When C on Si's site next to a vacancy of Si in alpha-quartz SiO2 (P3221) (charge -3, spin 1/2, about C1 symmetry, nucleus: O with 1 Si at 1.58 Å, 2.26 Å from the atom with the most spin) is calculated with r²SCAN on HSE06 geometries (remark: HSE06, which gave the structure, may spread the hole too far; in a test radical the isotropic part was over 25% off the all-electron value), the isotropic ¹⁷O hyperfine coupling a is -145 MHz and the axial ¹⁷O hyperfine coupling b (A∥ = a + 2b) is -56.1 MHz.

When an interstitial boron atom in baddeleyite-type HfO2 (charge 0, spin 1/2, about C1 symmetry, nucleus: O with 1 B at 1.48 Å and 3 Hf at 2.10 to 2.21 Å, 1.48 Å from the atom with the most spin) is calculated with PBEsol on HSE06 geometries (remark: this charge is never the stable one), the isotropic ¹⁷O hyperfine coupling a is -8.10 MHz, the axial ¹⁷O hyperfine coupling b (A∥ = a + 2b) is -5.96 MHz, the quadrupole coupling eQVzz/h of ¹⁷O is -2.89 MHz and the net spin on the atom (in its Voronoi cell) is 0.051 electrons.